Calculated properties

Q: What does PBEsol give for Ru substituting for Co in Fe2CoNi in Pmmm (25% Ru)?
A: The density of states within about 0.4 eV of the Fermi level is 1.275 states/eV per atom, the spin polarisation near the Fermi level is -1.01 %, the net spin moment of the cell is 22.57 μB and the largest spin moment on one atom is 2.149 μB.

Q: What does PBEsol give for the neutral aluminum self-interstitial in SrAl2Si2 in P-3m1 (calculated in a cell of 30 atoms) (remark: doubtful)?
A: The density of states within about 0.4 eV of the Fermi level is 0.202 states/eV per atom.